| formula | symmetry | case | method | volume [Å³ per atom] |
|---|---|---|---|---|
| ordered W₀.₇₅Mo₀.₂₅Te₀.₂₅Se₁.₇₅ | Pm | -3% equibiaxial strain in (001) | PBE+D3(BJ) | 20.3 |
| BaO₃Ta | Pm-3m | - | r²SCAN | 13.7 |
| Cd₆S₃SeTe₂ | P3m1 | +2% equibiaxial strain in (11-20) | LDA | 27.9 |
| Al4P2AsSb | Pmm2 | -1% uniaxial strain along [010] | PBE+D3 | 23.2 |